Calculated properties

r2SCAN+D3(BJ)-ATM run on BaHSBr [P6₃mc] finished: minimum optical phonon frequency ω_min at the Γ point (imaginary modes negative) = 40.51 cm^-1, average high-frequency dielectric constant = 3.133, orientationally averaged refractive index in the long-wavelength limit = 1.770, birefringence (ne − no) = -0.071
HSE06+D3(BJ) run on Ti₂PtS₃Se₃ [P3m1] finished: minimum optical phonon frequency ω_min at the Γ point (imaginary modes negative) = 32.97 cm^-1
optPBE-vdW run on calcium metaphosphate [C2/m] finished: minimum optical phonon frequency ω_min at the Γ point (imaginary modes negative) = -490.6 cm^-1
rVV10 run on WMoO₄ [R3m] finished: minimum optical phonon frequency ω_min at the Γ point (imaginary modes negative) = 28.40 cm^-1
PET-MAD-S 1.6+D3(BJ) (machine-learned potential) run on magnesium fluorotitanate [Fm3̄m] finished: minimum optical phonon frequency ω_min at the Γ point (imaginary modes negative) = -36.51 cm^-1
HSE06 run on MoW₃O₁₂ [Pm] finished: minimum optical phonon frequency ω_min at the Γ point (imaginary modes negative) = -66.04 cm^-1
HSE06 run on Ti₄IrAg [P4/mmm] finished: minimum optical phonon frequency ω_min at the Γ point (imaginary modes negative) = 86.60 cm^-1
PBEsol run on Al₄HfTiO₁₀ [Amm2] finished: minimum optical phonon frequency ω_min at the Γ point (imaginary modes negative) = 125.8 cm^-1
HSE06 run on Mg₂Cd₂HgSeTe₄ [Cm], (010) biaxial strain, ε = -1% finished: minimum optical phonon frequency ω_min at the Γ point (imaginary modes negative) = 22.95 cm^-1
EAM (force field) run on WAl₂Cu [P4/mmm] (remark: doubtful: it relaxed to a cell whose proportions differ from the given one's by over 8%) finished: minimum optical phonon frequency ω_min at the Γ point (imaginary modes negative) = 77.37 cm^-1
HSE06 run on γ-trisilicon tetranitride [Fd3̄m], +3% (111) biaxial strain, out-of-plane dimension fixed finished: minimum optical phonon frequency ω_min at the Γ point (imaginary modes negative) = 300.2 cm^-1
PBEsol run on NaYIn₂I₆ [R3] finished: minimum optical phonon frequency ω_min at the Γ point (imaginary modes negative) = 29.20 cm^-1, average high-frequency dielectric constant = 4.987, orientationally averaged refractive index in the long-wavelength limit = 2.233, birefringence (ne − no) = -0.074